DFT results

We ran DFT-PBEsol on the Ta-Ru-Al compound TaRu4Al3 (#123) and found that its incompressibility is 238 GPa.